With PET-MAD-S 1.6 (machine-learned potential), we obtain for a (100)-oriented surface of tetragonal Ga2Al3PAs4 (space group #119) (8.0 Å film) a surface energy of 0.81 J/m².
With PBE, we obtain for a neutral vacant O site (Va(O)) (site 2 of 6) in trigonal MgCd2Zn3O6 (space group #156) (36-atom cell) an average outward displacement of the defect's nearest neighbors of -0.149 Å and a largest host-atom relaxation distance of 0.484 Å.
With PBEsol, we obtain for a (11-20)-oriented surface of trigonal Au2Ag (space group #164) (5.8 Å film) (remark: doubtful) a D(E) averaged from about 0.2 eV below to about 0.2 eV above E_F of 0.413 states/eV per atom.
Calculations on InCu3O2 (space group R-3m) with PBE (remark: doubtful) yield an E_form of -0.46 eV/atom.